Calculated properties

| Compound | System | Theory | Remark | Result |
|---|---|---|---|---|
| (2×2) oxygen-covered Ru(0001) surface (¼ ML in threefold hcp sites) | reaction Ru(EtCp)2 → C14H17Ru* + H* (by C-H scission, on the surface's metal atoms; Ru(EtCp)2 = bis(ethylcyclopentadienyl)ruthenium) at a full inhibitor layer of (dimethylamino)trimethylsilane (bound by SiMe3(NMe2) → SiC3H9* + C2H6N*; 1.1 per nm²), less one molecule per cell,, 1.76 nm² supercell | rev-vdW-DF2//r2SCAN+rVV10 | not checked against measurements | ETS − E(separated reactants) -0.74 eV; barrier height measured from the adsorbed state 0.47 eV; ΔE‡ shift of the TS level by the inhibitor (inhibited − uninhibited, best site on each) 0.08 eV; adsorbed-product state energy with respect to the isolated reactants -1.05 eV |
| bare (110) face of tungsten | reaction HfCp(NMe2)3 → Hf(C5H5)(NMe2)2* + NMe2* (HfCp(NMe2)3 = (cyclopentadienyl)tris(dimethylamido)hafnium) at a full inhibitor layer of butanethiol (bound by BuSH → C4H9S* + ½ H2; 6.1 per nm²), 1.48 nm² supercell | rev-vdW-DF2//r2SCAN+rVV10 | not checked against measurements; from a constrained structure, not a true saddle | ETS − E(separated reactants) 9.29 eV; barrier height measured from the adsorbed state 9.76 eV; ΔE‡ shift of the TS level by the inhibitor (inhibited − uninhibited, best site on each) 11.67 eV |